First-principles data

With PBEsol, we obtain for RuNiSi4 (P4/mmm) a lowest zone-center optical phonon frequency (negative if imaginary) of 132.3 1/cm.
With PBE, we obtain for Hf3SnO8 (Amm2) a hole conductivity effective mass (directional harmonic mean) of 1.486 m_0.
With PBEsol, we obtain for Nb2O8TaV (Cmmm) a magnetic moment per atom of 0.26 Bohr magnetons per atom.
With GLLB-SC, we obtain for Zn3SO2 (Cmc21) a calculated energy band gap of 2.74 eV.
With PBEsol, we obtain for Al4InSb5 (R3m) (remark: without LO-TO splitting) a highest-frequency Γ mode without LO–TO splitting of 323 1/cm.
Calculations on CuPSe2 (R3m) with SevenNet-0 (machine-learned potential) yield a lowest zone-center optical phonon frequency (negative if imaginary) of 36.08 1/cm.
Calculations on O10SbTaV2 (P4) ((001) in-plane biaxial strain of -1.6%) with PBEsol yield an a of 6.625 angstrom, a unit cell dimension c of 3.926 angstrom, a density ρ of 5.440 g/cc, a ⟨d_NN⟩ of 1.762 angstrom, a shortest O–X distance (X in the first shell) of 1.704 angstrom and a longest center-to-vertex distance in the O coordination polyhedron of 2.089 angstrom.
With LDA, we obtain for As4OSe (Pc) (under 2 GPa) a volume of 18.2 A^3/atom.